Calculated properties

[HSE06 ΔSCF on r2SCAN geometries] alpha-Al2O3 [R-3c], Mg on Al's site next to a vacancy of O, charge +1, atom: Al with 5 O at 1.78 to 1.94 Å, 2.2 Å from the defect (remark: such values missed their lab check, which had only other elements): core-level Al 2p binding-energy shift (relative to the perfect crystal) = 0.76 eV